Calculated properties

According to r2SCAN+rVV10 on rev-vdW-DF2 geometries, an ordered monolayer of C6H6O (R-OH → RO* + H*, R = phenyl, H* on a surface anion) on clean anatase TiO2(101) surface (Γ = 5.17 molecules nm⁻², 2/cell) (remark: this kind of calculation missed its lab check; such changes were mostly too negative) has a work function shift ΔΦ on coating (vacuum-level step, excluding band bending) of -1.57 eV.

At the r2SCAN+rVV10 on rev-vdW-DF2 geometries level, an ordered monolayer of the aminosilane C12H29NSi (O-H* + R-SiMe2(NMe2) → O-SiMe2R* + HNMe2, R = octyl) on hydroxylated alpha-phase Al2O3 (1-102) carrying terminal OH at 4.1 nm⁻² and bridging OH at 4.1 nm⁻² (Γ = 2.05 molecules nm⁻², 1/cell) (remark: this kind of calculation missed its lab check; such changes were mostly too negative) shows a work function shift ΔΦ on coating (vacuum-level step, excluding band bending) of 0.22 eV.

At the rev-vdW-DF2 level, an ordered monolayer of the phosphonic acid C11H26NO3P (R-PO(OH)2 → RPO3H* + ½ H2, R = 11-aminoundecyl) on bare Cu(100) substrate (Γ = 5.26 molecules nm⁻², 2/cell) (remark: this kind of calculation missed its lab check; such changes were mostly too negative; a proton has passed between the heads, so the equation gives their average form) shows a work function shift ΔΦ on coating of -0.99 eV.

At the BEEF-vdW on rev-vdW-DF2 geometries level, an ordered monolayer of the carboxylic acid C5H10O2 (R-COOH → RCOO* + ½ H2, R = butyl) on bare Ni(111) substrate (Γ = 5.5 molecules nm⁻², 2/cell) (remark: this kind of calculation missed its lab check; such changes were mostly too negative) shows a work function shift ΔΦ on coating of -1.35 eV.

According to optB88-vdW on rev-vdW-DF2 geometries, an ordered monolayer of the sulfonic acid C6H6O3S (R-SO3H → RSO3* + H*, R = phenyl, H* on a surface anion) on bare wurtzite ZnO(10-10) (2.98 molecules per nm², 1 per cell) (remark: this kind of calculation missed its lab check; such changes were mostly too negative) has a work function shift ΔΦ on coating (vacuum-level step, excluding band bending) of -0.74 eV.

According to r2SCAN+rVV10 on rev-vdW-DF2 geometries, an ordered monolayer of the thiol C6H6S (R-SH → RS* + H*, R = phenyl, H* on a surface anion) on bare tetragonal SrTiO3(001), TiO2-ended (Γ = 3.3 molecules nm⁻², 1/cell) (remark: this kind of calculation missed its lab check; such changes were mostly too negative) has a work function shift ΔΦ on coating (vacuum-level step, excluding band bending) of 0.13 eV.

According to rev-vdW-DF2, an ordered monolayer of the carboxylic acid C7HF5O2 (R-COOH → RCOO* + ½ H2, R = pentafluorophenyl) on bare Au(111) substrate (Γ = 3.92 molecules nm⁻², 2/cell) (remark: this kind of calculation missed its lab check; such changes were mostly too negative; without the herringbone reconstruction) has a work function shift ΔΦ on coating of 0.87 eV.

According to rev-vdW-DF2, an ordered monolayer of the carboxylic acid C13H23F3O2 (R-COOH → RCOO* + ½ H2, R = 12,12,12-trifluorododecyl) on bare Al(111) (3.63 molecules per nm², 1 per cell) (remark: this kind of calculation missed its lab check; such changes were mostly too negative; a thicker slab binds a little more weakly) has a work function shift ΔΦ on coating of -0.36 eV.